crystal & system & method & remark & result \\
\hline
amorphous oxide of Ga and Zn in the atomic ratio 1:5 & O atom (neighbours Ga at 1.80 Å (which has 3 O), Zn at 2.06 Å (4 O), Zn at 2.11 Å (4 O), Zn at 2.16 Å (4 O); 2.41 Å from the defect) at an O vacancy (charge +2; the missing O was bonded to 2 Ga and 1 Zn; nearest metals Ga at 1.9 Å, Zn at 2.2 Å, Zn at 3.3 Å, Zn at 3.5 Å and Zn at 3.5 Å), 1 eV smearing, energy calibration from the experimental ZnO peak position & r2SCAN with half a core hole & such values missed their lab check; a learned potential made the glass; includes a lasting rearrangement of the glass & O K-edge XANES peak energy (peak 5 of 5) 544.3 eV \\
amorphous oxide of Ga and Zn in the atomic ratio 5:1 & O atom (neighbours Ga at 1.81 Å (which has 4 O), Ga at 1.83 Å (4 O), Zn at 2.08 Å (5 O); 2.68 Å from the defect) at an O vacancy (charge 0; the missing O was bonded to 3 Ga; nearest metals Ga at 1.6 Å, Ga at 1.7 Å, Ga at 2.3 Å, Ga at 3.2 Å and Ga at 3.3 Å), 1 eV smearing, energy calibration from the experimental ZnO peak position & r2SCAN with half a core hole & such values missed their lab check; a learned potential made the glass; includes a lasting rearrangement of the glass & O K-edge XANES peak energy (peak 5 of 5) 546.7 eV \\
amorphous In-Ga-Zn oxide (In:Ga:Zn = 1:1:2) & O atom (neighbours Zn at 1.82 Å (which has 4 O), Zn at 1.91 Å (4 O), In at 2.14 Å (6 O)), defect-free, quenched sample 8, 1 eV broadening, energy scale calibrated to ZnO's measured peak & r2SCAN with a full core hole & such values missed their lab check; a learned potential made the glass & O K-edge XANES peak energy (peak 5 of 6) 544.4 eV; O K-edge XANES peak energy (peak 6 of 6) 547.2 eV \\
amorphous oxide with a metal composition of In:Ga:Zn = 4:2:3 & O atom (neighbours Ga at 1.87 Å (which has 4 O), In at 2.13 Å (6 O), In at 2.16 Å (5 O)), pristine, quenched model 6, 1 eV broadening, energies calibrated against the measured ZnO peak & LAK with a full core hole on r2SCAN geometries & such values missed their lab check; a learned potential made the glass & O K-edge XANES peak energy (peak 5 of 5) 545.5 eV \\
amorphous oxide of Ga and Zn in the atomic ratio 2:1 & O atom (neighbours Ga at 1.90 Å (which has 4 O), Ga at 1.93 Å (5 O), Zn at 2.05 Å (6 O), Zn at 2.12 Å (4 O)), pristine, quenched model 1, 1 eV broadening, energies calibrated against the measured ZnO peak & r2SCAN with a full core hole & such values missed their lab check; a learned potential made the glass & O K-edge XANES peak energy (peak 5 of 5) 546.3 eV \\
amorphous oxide of In and Ga in the atomic ratio 3:1 & O atom (neighbours In at 2.17 Å (which has 5 O), In at 2.19 Å (5 O), In at 2.26 Å (4 O), In at 2.32 Å (5 O); 2.41 Å from the defect) at an O vacancy (charge 0; the missing O was bonded to 3 In; nearest metals In at 1.6 Å, In at 1.8 Å, In at 2.3 Å, Ga at 3.6 Å and In at 3.8 Å), 1 eV smearing, energy calibration from the experimental ZnO peak position & LAK with a full core hole on r2SCAN geometries & such values missed their lab check; a learned potential made the glass & O K-edge XANES peak energy (peak 5 of 5) 545.6 eV \\
Ga$_{2}$O$_{3}$ in the amorphous phase & O atom (neighbours Ga at 1.76 Å (which has 4 O), Ga at 1.83 Å (5 O)), pristine, quenched model 5, 1 eV broadening, energies calibrated against the measured ZnO peak & LAK with a full core hole on r2SCAN geometries & such values missed their lab check; a learned potential made the glass & O K-edge XANES peak energy (peak 5 of 5) 545.6 eV \\
amorphous oxide with a metal composition of In:Ga:Zn = 3:2:1 & O atom (neighbours In at 2.09 Å (which has 5 O), In at 2.09 Å (5 O), Zn at 2.17 Å (5 O), In at 2.39 Å (7 O)), pristine, quenched model 6, 1 eV broadening, energies calibrated against the measured ZnO peak & r2SCAN with a full core hole & such values missed their lab check; a learned potential made the glass & O K-edge XANES peak energy (peak 5 of 5) 546.0 eV \\